DFT results

bare β-Si3N4 (0001) surface, surface N atom (bonded to 2 Si, and to Pt of the adsorbate; 0.3 Å below the adsorbate-free surface's top heavy atom) beside reacted Pt(MeCp)Me3 (split into C9H15Pt (on N and Si) and H (on N)), adsorbate coverage of 0.67 per nm²
functional: PBEsol ΔSCF on r2SCAN+rVV10 geometries
remark: its lab check passed, but had no case like this; the surface is metastable, as it has a lower form; other products may be lower
core-level N 1s binding energy (from the vacuum level of the adsorbate-free surface, calibrated to one measured line): 401.98 eV
core-level N 1s binding-energy shift (relative to the substrate's own line): -0.83 eV

amorphous Ta2O5 with a surface OH density of 4.7 nm⁻², N atom (in C8H20N2OTa; bonded to 2 C and Ta) of the adsorbed product of the step O-Ta(NtBu)(NEt2)2* + H2O → O-Ta(NtBu)(NEt2)(OH)* + HNEt2 (earlier: Ta(NtBu)(NEt2)3 binds at O-H and loses NEt2 as HNEt2), adsorbate coverage of 0.79 per nm²
functional: PBEsol ΔSCF on r2SCAN+rVV10 geometries
remark: its lab check passed, but had no case like this; one small patch, and a learned potential made the glass; the surface is metastable, as it has a lower form; the product may have lower forms
core-level N 1s binding energy (from the vacuum level of the adsorbate-free surface, calibrated to one measured line): 403.04 eV